gas-phase dissociative electron attachment e⁻ + ZrMe3 → ZrMe2⁻ + CH3; r2SCAN-D4//ωB97X-D3(BJ) (remark: not checked against measurements); thermochemical threshold E_th(0 K) 2.42 eV
the gas-phase ion-pair formation e⁻ + Si(vinyl)F → SiF⁺ + C2H3⁻ + e⁻; ωB97M-V//ωB97X-D3(BJ) (remark: not checked against measurements); thermochemical threshold E_th(0 K) 10.18 eV
gas-phase dissociative ionization e⁻ + Co(NMe2) → Co⁺ + NMe2 + 2 e⁻; PBE0-D3(BJ)//ωB97X-D3(BJ) (remark: not checked against measurements; a ground state's spin is unsure; an electronic state is unsure); thermochemical threshold E_th(0 K) 9.81 eV
gas-phase dissociative ionization e⁻ + Mo(cod)(CO)4 → Mo(CO)4 + cod⁺ + 2 e⁻, cod: 1,5-cyclooctadiene; r2SCAN-D4//ωB97X-D3(BJ) (remark: not checked against measurements); thermochemical threshold E_th(0 K) 10.51 eV
process Rh(O)H2(g) + e⁻ → RhH2(g) + O⁺(g) + 2e⁻; r2SCAN-D4//ωB97X-D3(BJ) (remark: not checked against measurements); thermochemical threshold E_th(0 K) 17.58 eV
dissociative electron attachment to gas-phase GeF2(NH2)2 forming NH2⁻ and GeF2(NH2); ωB97M-V//ωB97X-D3(BJ) (remark: not checked against measurements); thermochemical threshold E_th(0 K) 3.12 eV
electron-induced heterolytic dissociation Ni(CO)(PF3) → Ni(PF3)⁻ + CO⁺ in the gas phase; r2SCAN-D4//ωB97X-D3(BJ) (remark: not checked against measurements); thermochemical threshold E_th(0 K) 15.08 eV
gas-phase dissociative ionization e⁻ + InMe2(nPr) → InMe(nPr)⁺ + CH3 + 2 e⁻; ωB97M-V//ωB97X-D3(BJ) (remark: not checked against measurements); thermochemical threshold E_th(0 K) 8.39 eV